Simulation summary

Hf1 O6 Sn1 Zn2 (space group No. 146), (0001) in-plane biaxial strain of -1% | MACE-MPA-0 (machine-learned potential) | volume: 11.8 A^3/atom
Al3 As1 P1 Sb1 (space group No. 156), pressure: 8 GPa | r2SCAN meta-GGA | volume: 22.0 A^3/atom